r2SCAN gives cubic Mn4N (space group Pm-3m, no. 221) ((110) in-plane biaxial strain of +1.5%) (remark: doubtful) a μ_orb of the most magnetic element of 0.002 μB, a strain energy of 3.721 meV/atom and an average of the two in-plane principal stresses (tension taken as positive) of 3.181 GPa.
PBEsol gives Li2HfF6 (space group P-31m) (at 3 GPa) a softest optical mode frequency at q = 0 (negative if unstable) of 147.1 cm⁻¹, an average high-frequency dielectric constant of 2.369, a static refractive index n(0) averaged over directions of 1.539 and an optical birefringence (extraordinary minus ordinary) of 0.006.
mBEEF gives triclinic C3H5N9 (space group P-1, no. 2) ((001) in-plane biaxial strain of +3%) a theoretical lowest direct band-gap energy E_dir of 3.914 eV.
r2SCAN+rVV10 gives rhombohedral Sb4S3 (space group R-3m, no. 166) ((0001) in-plane biaxial strain of +1%) an a-axis lattice constant of 4.066 Å, a unit cell dimension c of 38.84 Å, a crystallographic density Dx of 5.225 g cm⁻³, an avg. NN distance rNN of 2.778 Å, a shortest S–neighbor distance in the first coordination shell of 2.710 Å and a distance from S to its farthest first-shell neighbor of 2.901 Å.
SevenNet-0 (machine-learned potential) gives orthorhombic Y4CdAuZn2 (space group Pmm2, no. 25) ((100) in-plane biaxial strain of +1.5%) a cell volume per atom of 24.3 Å³/atom.
r2SCAN predicts that monoclinic Ca4Cd2As2BiSb (space group Cm, no. 8) has a cell volume per atom of 28.4 Å³/atom.
vdW-DF-cx gives trigonal ordered TiSe0.5S0.5 (space group P-3m1, no. 164) a DOS near EF (about ±0.4 eV) of 0.687 states/eV per atom.
r2SCAN predicts that KGaBr6 (space group P1) (-2% uniaxial strain along [001]) has an a-axis lattice constant of 6.385 Å, a cell parameter along the b axis of 6.697 Å, a unit cell dimension c of 7.223 Å, a crystallographic density Dx of 3.253 g cm⁻³, an avg. NN distance rNN of 2.496 Å and a shortest K–neighbor distance in the first coordination shell of 3.428 Å.
BEEF-vdW predicts that tetragonal MgBeSe2 (space group I-42d, no. 122) has an electron band mass of 0.40 mₑ.
SG4 predicts that orthorhombic Mg2YIn3 (space group Cmmm, no. 65) has a DOS near EF (about ±0.2 eV) of 0.415 states/eV per atom.
PBEsol predicts that monoclinic ordered ZnPbAs1.5P0.5 (space group C2, no. 5) has a DOS near EF (about ±0.2 eV) of 0.050 states/eV per atom.
HSE06 predicts that orthorhombic InAl2N3 (space group Amm2, no. 38) has an a-axis lattice constant of 4.502 Å, a cell parameter along the b axis of 3.417 Å, a unit cell dimension c of 18.00 Å, a crystallographic density Dx of 5.056 g cm⁻³ and an avg. NN distance rNN of 1.956 Å.
HSE06+D3 predicts that rhombohedral ordered Zr0.25Ti0.75S2 (space group R-3m, no. 166) has a theoretical band gap of 0.80 eV.
PET-OMAD-S (machine-learned potential) predicts that rhombohedral LaLuAsBi (space group R3m, no. 160) ((0001) in-plane biaxial strain of -1.5%) has a cell volume per atom of 28.8 Å³/atom.
HSE06+D3 predicts that monoclinic N (space group C2/c, no. 15) (external pressure of 4 GPa) has a cell volume per atom of 14.9 Å³/atom.
WC predicts that tetragonal La2Mn3ZnSn4 (space group P-4m2, no. 115) (remark: not the ground state) has a DOS near EF (about ±0.2 eV) of 0.639 states/eV per atom, a spin polarisation near the Fermi level of -47.41 % and a largest on-site spin moment of 3.696 μB.
vdW-DF-C09 predicts that cubic SrBaZrVO6 (space group F-43m, no. 216) has a theoretical band gap of 0.00 eV.
r2SCAN gives TlGeBiI6 (space group P312) a formation energy of -0.65 eV per atom.
optB88-vdW predicts that orthorhombic MoB4 (space group Immm, no. 71) has a cell volume per atom of 8.6 Å³/atom.
r2SCAN predicts that Cs2Rb2AgAuP2 (space group C2) (+3.6% shear strain between [010] and [100]) has a hole effective mass mh* harmonically averaged over directions of 1.705 mₑ, a strain energy of 0.425 meV/atom and a τ_shear of 0.111 GPa.
PET-MAD-S 1.6 (machine-learned potential) gives orthorhombic ordered Sc0.6In0.4N (space group Immm, no. 71) ((100) in-plane biaxial strain of +3%) a strain energy of 27.22 meV/atom and an average of the two in-plane principal stresses (tension taken as positive) of 11.76 GPa.
EAM (force field) gives B20 PtAl a cell volume per atom of 15.3 Å³/atom.
PET-OMat-S (machine-learned potential) gives tetragonal Ti4RuRh (space group P4/mmm, no. 123) an arithmetic mean of the Voigt and Reuss shear moduli of 74.92 GPa, a VRH-averaged elastic modulus E of 193.8 GPa, an elastic stiffness coefficient c11 of 263.4 GPa, an elastic stiffness coefficient c12 of 108.8 GPa, an elastic stiffness coefficient c13 of 105.6 GPa and an elastic stiffness coefficient c33 of 243.2 GPa.
MS2 gives tetragonal Be2CuScTe4 (space group I-42m, no. 121) an electron band mass of 0.75 mₑ.